Calculated properties

Zn/1T-PtS2 monolayer with one upper-face S monovacancy (one Zn atom, no substrate), at the site where it settles coming from above; r2SCAN+rVV10; Bader charge of Zn: 0.68 e; Hirshfeld moment of Zn: 0.12 μB; net spin moment: 2 μB; shortest Zn-Pt distance: 2.46 Å
substitutional Zn on the Pd site in amorphous Pd80Si20, site-averaged; r²SCAN (remark: a learned potential made the glass); Bader charge of Zn: 0.53 e; Bader volume of Zn: 11.3 Å³; magnetic moment of Zn: 0 μB; distance from Zn to its nearest atom: 2.54 Å
GaN, defect pair of Sc at the Ga position and Zn at the Ga position, charge -1, atom: Zn with 4 N at 2.02 Å, part of the defect; r²SCAN; Bader charge of Zn (ground state): 1.09 e
hydroxylated wurtzite ZnO(0001), with 5.6 bridging OH per nm², surface Zn atom (bonded to 3 O, and to O of the adsorbate; 1.4 Å below the adsorbate-free surface's top heavy atom) beside the adsorbed product of the step OH* + EtOH → OEt* + H2O, coverage 0.92 per nm²; r2SCAN on r2SCAN+rVV10 geometries (remark: the slab has an unscreened polarization field; the product may have lower forms); Bader charge of Zn (ground state): 1.27 e; Bader charge of Zn (with the core hole, counting its charge): 1.84 e
MoC (P-6m2), Zn at the Mo position; r²SCAN; Bader charge of Zn: 0.77 e; magnetic moment of Zn: 0 μB; relaxation volume: 0.4 Å³; shortest Zn-C distance: 2.30 Å; shortest Zn-Mo distance: 2.76 Å
Ti3SiC2 (P63/mmc), Zn on C's site; r²SCAN; Bader charge of Zn: -1.00 e; magnetic moment of Zn: 0 μB; relaxation volume: 12.9 Å³; shortest Zn-Ti distance: 2.31 Å
TiSi2 (Cmcm), interstitial Zn; r²SCAN; Bader charge of Zn: -0.75 e; magnetic moment of Zn: 0 μB; relaxation volume: 20.4 Å³; shortest Zn-Si distance: 2.19 Å; shortest Zn-Ti distance: 2.76 Å
Ru(0001) surface with a 1/4 ML p(2×2) oxygen adlayer in hcp hollow sites, Zn atom (in CH3Zn; bonded to C, and to 3 Ru of the surface) of reacted ZnMe2 (split into CH3Zn (on Ru) and CH3 (on Ru)), coverage 0.99 × 10¹⁴ cm⁻²; r2SCAN on r2SCAN+rVV10 geometries (remark: other products may be lower); Bader charge of Zn (ground state): 0.59 e; Bader charge of Zn (with the core hole, counting its charge): 0.90 e; adsorbate's gain of Bader electrons with the core hole (which overstates the charge transfer): 0.74
hydroxylated β-Ga2O3(010) (5.8 terminal OH/nm², 5.8 bridging OH/nm²), Zn atom (in HOZn; bonded to O, and to 3 O of the surface) of the adsorbed product of the step O-ZnEt* + H2O → O-Zn(OH)* + C2H6 (earlier: ZnEt2 binds at O-H and loses Et as C2H6), coverage 0.73 × 10¹⁴ cm⁻²; r2SCAN on r2SCAN+rVV10 geometries (remark: the product may have lower forms); Bader charge of Zn (ground state): 1.36 e; Bader charge of Zn (with the core hole, counting its charge): 1.97 e; adsorbate's gain of Bader electrons with the core hole (which overstates the charge transfer): 0.35